Calculated properties

rhombohedral Ga4BAs4Sb (space group #160), neutral V(As) (site 1 of 4), 40-atom cell by GGA-PBEsol (remark: doubtful: the moment doesn't fit the electron count, so bands are partly filled on this k-mesh) -> theoretical E_LUMO − E_HOMO 0.000 eV
tetragonal Be4B (space group #129), Zn(Be) (11-fold site), 2.5% Zn by r²SCAN -> lattice parameter a 3.366 angstrom, lattice parameter c 7.054 angstrom, average distance from the dopant site to its 11 nearest neighbors 2.275 angstrom, per-atom volume change ΔV/V0 1.750 %
rhombohedral NbV3Te8 (space group #166), sheet, 1 layer by HSE06+D3(BJ) -> magnetization M 0.38 Bohr magnetons per atom
rhombohedral Au2SnSb2 (space group #166), neutral V(Sn), 35-atom cell, from the pure elements by r²SCAN -> formation energy 1.34 eV
hexagonal ScSe (space group #187), Br(Se), 1 in 18 by r²SCAN -> DOS near EF (about ±0.4 eV) 0.996 states/eV per atom
tetragonal LaSc2Zn (space group #123) by r²SCAN -> lattice parameter a 3.377 angstrom, lattice parameter c 8.665 angstrom
Mg2Cd3Se5 (space group Cm), Sb substituting for Se (site 1 of 5), 1 in 15 by r²SCAN -> lattice parameter a 14.36 angstrom, unit cell dimension b 4.245 angstrom, lattice parameter c 10.62 angstrom, average distance from the dopant site to its 4 nearest neighbors 2.787 angstrom, per-atom volume change ΔV/V0 1.515 %
LaScNi2Sn2 (space group P-3m1), (10-10) surface, 11.5 Å film by GGA-PBEsol -> DOS near EF (about ±0.2 eV) 0.861 states/eV per atom
rhombohedral La2Ru3Ni (space group #166), Sr(La), 1 in 8 by BEEF-vdW -> DOS near EF (about ±0.4 eV) 0.968 states/eV per atom
monoclinic ZrSn2S2Se4 (space group #12) by rVV10 -> bulk modulus B0 33 GPa
orthorhombic CaCu2O3 (space group #59), Pd(Cu), 1 in 16 by r²SCAN -> average distance from the dopant site to its 4 nearest neighbors 2.046 angstrom, per-atom volume change ΔV/V0 0.666 %
tetragonal BaIrGe3 (space group #107), Pb(Ge) (4-fold site), 1 in 15 by optB88-vdW -> substitution energy 0.74 eV
BN (space group P-6m2) by r2SCAN+rVV10 (remark: doubtful) -> lattice parameter c 6.507 angstrom; vs observed: a = 2.504, c = 6.661 Å (α, hexagonal)
tetragonal ordered HgSe0.4Te0.6(100) surface (space group #119), 9.0 Å film by r²SCAN -> mean distance to the closest neighbouring atom 2.686 angstrom, separation of the film's two opposite outermost atomic planes 7.723 angstrom, minimum atomic pair distance r_min 2.602 angstrom
cubic RhNiZn2(110) surface (space group #225), 6.2 Å film by r²SCAN -> mean distance to the closest neighbouring atom 2.491 angstrom, separation of the film's two opposite outermost atomic planes 4.270 angstrom, minimum atomic pair distance r_min 2.430 angstrom
monoclinic Mg4W3TeO16 (space group #5) by r²SCAN -> cell volume per atom 10.9 A^3/atom